Simulation summary

lithium nickel chromium oxide (LiNi<sub>2</sub>CrO<sub>4</sub>) [P2/m] / r²SCAN+U (remark: the magnetic order is undecided) / max. atomic moment 2.51 Bohr magnetons / J<sub>s</sub> 1.15 T / energy change from FM to the most stable non-FM ordering 0.0 meV per magnetic atom
TiGeO<sub>4</sub> [Pmmm] / DFT-r2SCAN / magnetization M 0.00 μB per atom